compound; symmetry; system; method; remark; result
SnAlMo3Nb3(2-1-13) surface; R3; -; r²SCAN+rVV10; -; surface formation energy 2.77 J m-2
garnet-type Sc2Sr3Ge3O12(211) surface; -; -; r2SCAN; -; surface formation energy 1.66 J m-2
Pd3Se8(11-20) surface; R-3; -; r2SCAN; -; E_vac − EF 5.18 eV
MoZnO4; P2/c; -; ensemble Monte Carlo (on r²SCAN's valleys corrected by HSE06); -; "drop in electron drift velocity from its peak to its value at twice the peak field 7 %; electron vd,max 0.97 10⁷ cm/s; field E at which electron vd reaches 90% of v_max 500 kV/cm; electron mobility parallel to the electric field (Monte Carlo) 55 cm²/Vs; average carrier energy for electrons under a 300 kV/cm applied field 0.077 eV; transient electron drift velocity averaged over the initial 50 nm at 300 kV/cm 0.74 10⁷ cm/s"
zinc-blende AlAs; -; temperature: 600; r2SCAN; -; "largest principal value of the r2SCAN BTE lattice thermal conductivity tensor at 600 K 40.67 W/m·K; isotropic average of the lattice thermal conductivity tensor at 600 K without isotopic disorder (phonon Boltzmann equation, r2SCAN meta-GGA) 40.67 W/m·K; Γ_4ph/Γ_total of heat-carrying phonons at 600 K (r2SCAN, BTE) 29.0 %; phonon MFP at 50% of cumulative κL at 600 K from the Boltzmann transport equation with r2SCAN 156.5 nm; κph,a (600 K, r2SCAN BTE) 40.67 W/m·K; lattice thermal conductivity along the b axis at 600 K (BTE, r2SCAN) 40.67 W/m·K"
BiAlCdTe; R3m; -; Boltzmann equation in r²SCAN+rVV10; -; "wave-like tunneling fraction of the lattice thermal conductivity at 300 K from the Boltzmann transport equation with r2SCAN 0.64 %; highest-to-lowest directional ratio of lattice thermal conductivity κl at 300 K obtained by solving the BTE with r2SCAN force constants 1.13; smallest eigenvalue of the κL tensor at 300 K (r2SCAN-BTE) 5.76 W/m·K; r2SCAN BTE mode-averaged phonon linewidth normalized by frequency at 300 K 1.13 %; average κL at 300 K (BTE, r2SCAN) 6.25 W/m·K"
ScCu3Se3; R-3; -; DD-r²SCANH with spin-orbit coupling; -; calculated energy gap 1.41 eV
V6Ag11O26; P-1; -; r²SCAN+U; -; "mean free path at which the normalized cumulative κph reaches 0.5 at 300 K in r²SCAN+U BTE calculations 20.5 nm; Γ_4ph/Γ_total of heat-carrying phonons at 300 K (r2SCAN+U, BTE) 13.6 %"
ordered Cd0.25Zn0.75Se; P-43m; -; r²SCAN+rVV10; -; "lowest zone-center optical phonon frequency 54 cm-1; highest phonon frequency at Γ with the non-analytical term correction 241 cm-1; mean infrared-active phonon frequency 196 cm-1"
Zn2HgMgTe4; I-42m; -; r²SCAN+rVV10; -; K0 46 GPa
Sc7C2Cl10; C2/m; -; r2SCAN; -; formation energy per atom -2.06 eV per atom
TcCr8; R-3; gap: HSE06, wavelength: 248, period: 100, width: 30, height: 150; r²SCAN, with independent particles; -; "film refractive index at 248 nm 1.63; k_film(248 nm) 3.52"
La3SrTe4; Cmmm; -; r²SCAN+rVV10; -; "mass density 6.12 g/cc; energy relative to competing phases 26 meV atom⁻¹; cohesive energy Ec 4.92 eV per atom; Fermi-level density of states 0.56 per eV per atom"
ordered Mg0.2Cd0.8Te; I-4m2; -; HSEsol; -; net magnetic moment μ 0.00 μ_B/atom
KGe; I41/acd; -; strained cells' levels (r²SCAN, without spin-orbit coupling); -; valence-band deformation potential 0.9 eV
Ag2HgGeTeSe3; Cm; -; r²SCAN+rVV10; -; "shear modulus G 13 GPa; Young's modulus E 34 GPa"
ordered CdSe0.8S0.2; I-4; -; HSE06; -; calculated energy gap 1.59 eV
SmTe; Pm-3m; -; HSE06; -; volume per atom 28.1 A^3/atom
Ir3NdBa4O12; C2/m; -; r2SCAN; 4f moments left out; "maximum local magnetic moment 0.46 μ_B; Js 0.00 T; E(lowest non-FM order) − E(FM) -8 meV per magnetic atom"
Mg2Sc6N; Fm-3m; -; r2SCAN; -; "energy width of the hyperbolic regime 0.00 eV; CIE 1976 a,b chroma 14; L* 77; CIE a* 6; b* (yellowness/blueness) 13; smallest eigenvalue of the plasma frequency tensor 1.81 eV"
Pd2Rh7Pr3(10-14) surface; R-3m; -; r2SCAN; -; surface formation energy 1.77 J m-2
Cd2Au3Ba(201) surface; Pnma; -; r2SCAN; -; surface formation energy 0.64 J m-2
ordered Mg0.25Zn0.75Te; I-42m; -; AMSET without the carriers' screening of phonons (r²SCAN's bands fitted to HSE06's, with spin-orbit coupling); -; "AMSET-calculated hole mobility μh at 600 K 27 cm²/Vs; (S²σ)_max for hole doping (AMSET, T = 600 K) 12.9 μW/(cm K²); Seebeck coefficient calculated with AMSET at 600 K and a hole concentration of 10¹⁹ cm⁻³ 380 uV/K; maximum p-type thermoelectric figure of merit at 600 K (assumed κL) 0.53; AMSET hole mobility along the second-best axis at 600 K 26 cm²/Vs; inverse hole lifetime due to polar phonons in the impurity-free crystal at 600 K 103.4 per ps"
Th3BaAs4(0001) surface; P63/mmc; -; r²SCAN+rVV10; -; surface formation energy 1.12 J m-2